Calculated properties

formula	space group	functional	remark	result
wurtzite AlP	P63mc	r2SCAN meta-GGA	-	magnetic moment 0.00 μ_B/atom
Pd2Ta4O13	P-1	r2SCAN meta-GGA	the magnetic order is undecided	highest magnetic moment on any atom 0.20 μB; spontaneous magnetization 0.02 T; spin polarization ratio at the Fermi energy (absolute value) 70 %; min(E_non-FM) − EFM 1 meV per magnetic atom
KNaMgH4	I4mm	HSE06 hybrid DFT	-	theoretical direct gap Eg^dir 4.69 eV; mass density 1.52 g/cc; formation energy with respect to competing phases 35 meV/atom
SrCaS2	P63mc	HSE06 hybrid DFT	-	theoretical direct gap Eg^dir 4.06 eV
KMn2Cr2O8	Cm	r2SCAN meta-GGA	-	mass density 4.61 g/cc; formation energy with respect to competing phases -30 meV/atom; crystal binding energy relative to isolated atoms 5.06 eV/atom
ordered Na0.5Li0.5AgI2	P2/m	r2SCAN meta-GGA	-	mass density 5.31 g/cc; formation energy with respect to competing phases 34 meV/atom; crystal binding energy relative to isolated atoms 2.52 eV/atom
Ti2Cu2Sn	P4/mbm	r2SCAN meta-GGA	-	G 57 GPa; Young's modulus E 151 GPa
Zr3MnSb5	P63/mcm	r2SCAN meta-GGA	-	formation energy -0.42 eV/atom